DFT results

ordered Ga0.25Al0.75N [I-42m], (100) biaxial strain, ε = -4.5%; DFT-PBEsol (remark: doubtful); m_h* (harmonic average over directions) 0.637 m0